Computed values

low-density amorphous InGaZnO4 (4.75 g/cm³), O atom (bonded to 2 In and 1 Ga; 2.79 Å from the defect) at interstitial H (charge -1; as H on metal; nearest metals In at 1.8 Å, Ga at 3.0 Å, Ga at 3.0 Å, In at 3.0 Å and Zn at 3.1 Å); LAK on r2SCAN geometries (remark: such values missed their lab check; a learned potential made the glass; usually not the lowest form at this charge); ¹⁷O quadrupole coupling constant (C_Q) -2.99 MHz